K$_3$VSe$_4$ [Pnma] by r²SCAN+rVV10 -> density 3.34 g/cm³, energy above competing phases -59 meV/atom, cohesive energy 3.57 eV/atom